Simulation summary

r²SCAN predicts that VFe2Zn (Fm-3m) has a mean atomic volume of 12.7 Å³ per atom.
r²SCAN predicts that CsLi5Nb6O12 (P-3) has a ρ_calc of 5.39 g cm⁻³ and a crystal binding energy relative to isolated atoms of 5.87 eV atom⁻¹.
r²SCAN gives triclinic CrV2O4 (P1, triclinic) (remark: the magnetic order is undecided) a magnetic moment per atom of 0.29 μ_B/atom.
r²SCAN predicts that monoclinic Sr2ZnSi (P21/m, monoclinic) has a bulk modulus B of 35 GPa.
r2SCAN+U gives cubic MnSc2O4 (Fd-3m, cubic) a mean atomic volume of 12.3 Å³ per atom.
r²SCAN gives the (3-1-21) surface of ScZr2Ni2 (R-3) (no spin) an E_surf of 1.64 J/m2.
r²SCAN predicts that SrCaBN2Cl (R3m) has a mean atomic volume of 19.1 Å³ per atom.
r²SCAN gives orthorhombic Ta2NiRhBe2(011) surface (Cmcm, orthorhombic) (no spin) a work function φ of 4.05 eV.
a fit to the RPA's screening (on r2SCAN's bands) gives monoclinic Ti2RuIr2GeSi (Cc, monoclinic) a range-separation parameter μ of 1.48 Å⁻¹.
HSE06+D3 predicts that trigonal CdPtW3Se12 (P312, trigonal) has a mean atomic volume of 35.0 Å³ per atom.
r2SCAN+U gives triclinic Cu2Ti5O11 (P-1, triclinic) a magnetic moment per atom of 0.00 μ_B/atom.
r²SCAN predicts that tetragonal Bi2P3N7 (P-421m, tetragonal) has a ΔHf of -0.23 eV atom⁻¹.
r²SCAN predicts that triclinic Sc4Zr3O12 (P-1, triclinic) has a bulk modulus B of 193 GPa.
r2SCAN+rVV10 gives monoclinic Li2BiTaO6 (Pc, monoclinic) a ΔHf of -2.18 eV atom⁻¹.
r²SCAN gives hexagonal Ti3Si (P63/mmc, hexagonal) a ΔHf of -0.48 eV atom⁻¹.
the study of adsorption in HSE06+D4 (starting from r2SCAN's structures) predicts that rhombohedral NiGeO3(0001) surface (R-3, rhombohedral) (slab: large) has an adsorption energy E_ads of CO calculated using HSE06 with the D4 dispersion correction of -0.55 eV.